Simulation summary

An ultrathin sheet of 2H-WSSe (1 ML) was studied in DFT-LDA, where its orientationally averaged effective hole mass (harmonic average) equals 0.471 m_0.
In the lab, Sb2Te3 (trigonal, R-3m) shows a hole mass of 0.34 m_e (density-of-states). Within PBE+D3(BJ), Sb2Te3 (antimony(III) telluride) (space group Pnma) (remark: doubtful: the gap is so narrow that the bands may be inverted) is found to have an orientationally averaged effective hole mass (harmonic average) of 1.261 m_0.
Within r2SCAN meta-GGA, ordered Ga0.2Al0.8As (space group Cm) is found to have an orientationally averaged effective hole mass (harmonic average) of 0.241 m_0.
Within BLYP, ordered Sr1.5Ca0.5HgSn (space group P-4m2) (remark: doubtful: the gap is so narrow that the bands may be inverted) is found to have an orientationally averaged effective hole mass (harmonic average) of 0.085 m_0.
ordered In0.5Ga0.5Se0.75Te0.25 (space group Pm) was studied in PBE+D3(BJ) (remark: doubtful: the gap is so narrow that the bands may be inverted), where its orientationally averaged effective hole mass (harmonic average) equals 0.124 m_0.
Within r2SCAN+D3(BJ), an ultrathin sheet of ordered In0.75Ga0.25Se0.75S0.25 (space group Pm) (N = 2 layers) (remark: doubtful) is found to have an orientationally averaged effective hole mass (harmonic average) of 3.308 m_0.
As measured, InTe (tetragonal, I4/mcm) has a hole mass of 0.26 m_e. Within PBE+D3(BJ), InTe (indium monotelluride) (space group P63/mmc) (remark: doubtful: the gap is so narrow that the bands may be inverted) is found to have an orientationally averaged effective hole mass (harmonic average) of 0.096 m_0.
ordered Bi2S1.5Se1.5 (space group Pm) was studied in r2SCAN+rVV10, where its orientationally averaged effective hole mass (harmonic average) equals 1.675 m_0.